We ran PBEsol on r2SCAN geometries on beryllium interstitial migration in Zr in #194 (remark: not checked against measurements) and found that its highest saddle-point energy along the Be diffusion path relative to bulk Be is 2.00 eV.

When cadmium interstitial migration in ZrB₂ in #191 is calculated with r²SCAN (remark: not checked against measurements; may not be converged with the cell's size; a lower path may be missing), the highest saddle-point energy along the Cd diffusion path relative to bulk Cd is 15.70 eV.

When tungsten interstitial migration in HfB₂ in #191 is calculated with optB86b-vdW on r2SCAN geometries (remark: not checked against measurements; may not be converged with the cell's size; a lower path may be missing), the highest saddle-point energy along the W diffusion path relative to bulk W is 15.71 eV.

We ran r²SCAN on ruthenium interstitial migration in TaN in #189 (remark: not checked against measurements; may not be converged with the cell's size) and found that its highest saddle-point energy along the Ru diffusion path relative to bulk Ru is 10.32 eV.

When indium interstitial migration in IrO₂ in #136 is calculated with RPBE on r2SCAN geometries (remark: not checked against measurements; a structure wasn't relaxed in its final electronic state), the highest saddle-point energy along the In diffusion path relative to bulk In is 4.55 eV.